compound & space group & system & theory & remark & result \\
\hline
periodic anatase TiO2/GeO2 (001) heterostructure & - & 5 then 1 cation planes, unstressed, s.g. I-4m2, ideal-anatase setting with a ≤ b, monodomain, 0 K, at constant strain & DFT (LDA) & the same calculation in r2SCAN+rVV10 missed its lab check & relative permittivity perpendicular to the layers, evaluated between ±1 MV/cm 19.8; out-of-plane polarisation induced by a field of 1 MV/cm 1.66 μC/cm²; out-of-plane ESD at 1 MV/cm 0.83 J/cm³ \\
a free-standing (111) film of 6 cation layers cut from polar orthorhombic (Pca21) ZrO2 & - & polar axis c, with 1 × (OH⁻ added on the positive face and H⁺ added on the negative face), doped with 1 Al for Zr and 1 interstitial H per 46 Å² cell, dopants in the middle layers & r2SCAN on r2SCAN+rVV10 geometries & not checked against measurements; sensitive to the arrangement of H; its sign can depend on which middle layer the dopants took & vacuum-level offset of the doped film minus that of the undoped film (positively polarized surface relative to negatively polarized surface) -0.16 eV \\
180° polarization domain wall on the (010) plane of orthorhombic ZrO2 (space group No. 29, Pca2_1) & - & Pbca-type wall configuration (polar layers in register, tetragonal pattern reversed) at a biaxial strain of -3% across the polar axis & DFT (r2SCAN) & not checked against measurements & DW energy -72.2 mJ/m²; coherent domain-wall motion barrier per step, with O kept in its cation tetrahedron 355.8 mJ/m²; polarisation change across the wall, with oxygen remaining in its cation tetrahedron 125.6 μC/cm² \\
amorphous InGaZnO4 (cooled at 270 K/ps) & - & Zn atom (bonded to 3 O; 3.97 Å from the defect) at an O vacancy with one H 4.0 Å away (charge +1; as H on metal; the missing O was bonded to 1 In and 2 Zn; the metals nearest to the vacant site are Zn at 1.8 Å, In at 2.2 Å, Zn at 2.3 Å, In at 2.8 Å and Ga at 3.1 Å) & HSE06 on r2SCAN geometries & such values missed their lab check; a learned potential made the glass; includes a lasting rearrangement of the glass & ⁶⁷Zn quadrupole coupling C_Q (eQV_zz/h) 38.7 MHz \\
fifth transition state in the aqueous cleavage of the Si-N bond of Si(NH2)2(OH)-NHSiH3 (a cluster model of silicon nitride) by H3PO4 & - & 4 further explicit waters, etchant at 1 mol/L, associative path; at this point: 2 H transfers & B3LYP-D4/C-PCM & - & length of the Si–N bond to the leaving group 1.877 Å; imag. freq. (abs. value) 859 cm^-1 \\
anatase (titania) & - & nearest-neighbor N_O–N_O pair, charge +1, spin 1/2, about Cs symmetry, nucleus: O with 3 Ti at 1.93 to 1.95 Å, 3.08 Å from the atom with the most spin, mean of 2 alike & r2SCAN on HSE06 geometries & this charge is never the stable one; in a test radical the isotropic part was over 25% off the all-electron value & ¹⁷O Fermi contact term -1.97 MHz; anisotropic part b of the ¹⁷O hyperfine interaction (A∥ = a_iso + 2b) -0.98 MHz \\
cubic ordered Mg0.25Zn0.75Se & P-43m, #215 & Cr_i, chemically ordered alloy, elemental reservoirs (Δμi = 0 for all species) & r2SCAN with HSE06 band edges & a lower state may be missing; not checked against measurements & defect formation energy E^f for a mid-gap Fermi level 1.48 eV; stable charge state q at midgap EF 1 e \\
amorphous In-Zn oxide (In:Zn = 1:5) & - & O atom (neighbours Zn at 1.89 Å (which has 4 O), Zn at 1.92 Å (4 O), Zn at 1.96 Å (4 O), Zn at 2.04 Å (5 O); 3.36 Å from the defect) at an O vacancy (charge +2; the missing O was bonded to 4 Zn; nearest metals Zn at 1.7 Å, Zn at 2.1 Å, Zn at 2.9 Å, Zn at 2.9 Å and Zn at 3.0 Å), 1 eV broadening, energy scale calibrated to ZnO's measured peak & r2SCAN with a full core hole & not checked against measurements; a learned potential made the glass & O K-edge absorption intensity at the top of peak 1 of 2 (as a cross section) 0.97 Mb; O K-edge absorption cross section at the 2nd of 2 peaks 0.64 Mb \\
β-Si3N4(0001) covered with NH2 (6.0 nm⁻²) and NH (6.0 nm⁻²) & - & band of the free N-H stretch of hydrogen-bonded NH2 bonded to Hf and Si (one mode per cell) at the reacting site before the step N-HfCl(NH2)2* + NH3 → N-Hf(NH2)3* + HCl (earlier: HfCl4 binds at N-H and loses Cl as HCl, then NH3 replaces the grafted group's Cl with NH2, releasing HCl (twice)), lateral cell size 1.5 nm² & DFT (PBEsol) & - & average bond length for the stretching mode 1.029 Å \\
ferroelectric orthorhombic hafnium dioxide & - & nearest-neighbor V_O–Sr_Hf pair, charge +1, spin 1/2, on the O site with 3 Hf at a mean 2.10 Å, about C1 symmetry, nucleus: Hf with 7 O at 2.09 to 2.24 Å, 3.79 Å from the atom with the most spin & hybrid DFT (HSE06) & this charge is never the stable one; the electron may be partly the host's own & net spin within the atom's Voronoi cell 0.000 electrons \\
amorphous In-Ga-Zn oxide (In:Ga:Zn = 5:1:3) & - & Ga atom (bonded to 4 O; 3.16 Å from the defect) at an O vacancy (charge 0; the missing O was bonded to 2 In, 1 Ga and 1 Zn; nearest metals In at 1.7 Å, In at 1.9 Å, Zn at 2.6 Å, Ga at 3.2 Å and Ga at 3.3 Å) & LAK on r2SCAN geometries & such values missed their lab check; a learned potential made the glass & C_Q (e²qQ/h) of ⁷¹Ga 14.9 MHz \\
zb-AlN:Be,Ti with Be on 25% and Ti on 25% of cation sites & - & 0 GPa, Al24Be12Ti12N48 quasirandom supercell, single configuration & HSE06 on r2SCAN+rVV10 geometries & not checked against measurements & energy difference from the wurtzite phase, E − E_wurtzite 77.0 meV per formula unit \\
CH3OH* → CH3O* + H* on Mo(321) precovered with 7.2 Cl/nm² & - & simulation cell of 1.11 nm² in the surface plane & harmonic transition-state theory on rev-vdW-DF2 & this method missed its lab check on clean surfaces' barriers; any barrier to entering the layer is left out & log10(reaction probability per collision from the gas) at 300 °C, site blocking by the layer ignored 0.0 \\
(2×1)-reconstructed Si(100) surface with each dimer atom capped by one F & - & surface Si atom (bonded to 3 Si, and to N of the adsorbate; 1.4 Å below the adsorbate-free surface's top heavy atom; one of 2 alike) beside reacted Zr(NMe2)4 (split into C4H12F2N2Zr (with F2 from the slab, with no bond to the surface) and 2 × C2H6N (on Si)), surface coverage 0.85 nm⁻² & PBEsol ΔSCF on r2SCAN+rVV10 geometries & its lab check passed, but had no case like this; other products may be lower & Si 2p3/2 BE (vs. E_vac of the adsorbate-free surface, one-point calibration to experiment) 106.12 eV; Si 2p3/2 BE shift from the substrate signal 0.49 eV \\
amorphous In-Zn-O with In:Zn = 5:1 & - & In atom (with a share of the trapped electrons; neighbours O at 2.04, 2.12 and 2.29 Å; nearest metal In at 3.03 Å; 1.57 Å from the defect) at an O vacancy (charge 0; the missing O was bonded to 3 In; nearest metals In at 1.6 Å, In at 1.9 Å, In at 2.1 Å, In at 3.6 Å and In at 3.6 Å) & LAK ΔSCF on r2SCAN geometries & not checked against measurements; a learned potential made the glass & indium 3d core-level binding energy minus its mean value in the film without defects 0.00 eV \\
SiH2Cl2 + CH3CH2OH → SiH2ClOCH2CH3 + HCl (gas-phase protonolysis) & - & - & ωB97M-V//ωB97X-D3(BJ) & - & Eckart κ(T) for the highest transition state at T = 100 °C 1; Eckart κ(T) for the highest transition state at T = 200 °C 1; Eckart κ(T) for the highest transition state at T = 300 °C 1; Eckart κ(T) for the highest transition state at T = 400 °C 1 \\